Simulation summary

gas-phase dissociative electron attachment e⁻ + GeMe3(dmp) → GeMe2(dmp)⁻ + CH3, dmp: 3-dimethylaminopropyl by r²SCAN-D4//ωB97X-D3(BJ) (remark: not checked against measurements) => 0 K thermochemical threshold energy 1.91 eV